With r²SCAN, we obtain for an extra O atom in amorphous W2N (in one cell, at the most stable site, with nearby atoms W 2.05, W 2.10, W 2.11, W 2.17 Å away) (remark: a learned potential made the glass) an O vib. freq. (lowest of 3, fixed host) of 386 cm-1, a middle of the three O normal-mode frequencies in a rigid host of 466 cm-1 and a vibrational frequency ν$_{max}$ of O (highest of 3 modes, fixed host) of 569 cm-1.
Calculations on rutile-structured TiO$_{2}$ with 1 calcium substituted for titanium and 1 missing oxygen atom per 16 formula units (lowest arrangement found, stress-free, space group Fmm2, the ideal rutile cell's axes a ≤ b) with GGA-PBEsol (remark: not checked against measurements; the rutile cell can't hold a distortion that may lower it) yield a lattice constant a of 4.624 Å, a b of 4.624 Å, a lattice constant c of 2.998 Å, a V$_{f}$.u. of 32.03 Å³ and a greatest deviation of any interaxial angle from 90° of 1.9 deg.